Simulation summary

compound  theory  remark  result
*CH₂C → *CHC + *H on CoSi₂(111) (Si-terminated)  harmonic transition-state theory on optB88-vdW//rev-vdW-DF2  the same calculation in rev-vdW-DF2 missed its lab check on barriers  log10(k1/s⁻¹), forward step, T = 200 °C 0.4; log10(k1/s⁻¹), forward step, T = 300 °C 2.4; log10(k1/s⁻¹), forward step, T = 400 °C 3.8; log10 of the reverse rate constant in s⁻¹ at 300 °C, per site at unit coverages 3.8
reaction Al(CH3CH(CH2)CH3)3* + ScCp2Cl* → Al(CH3CH(CH2)CH3)3Cl* + ScCp2* on Al/Sc-terminated Al3Sc(111)  rev-vdW-DF2  this method puts whole depositions too far uphill  ΔE_rxn (species adsorbed separately) 0.41 eV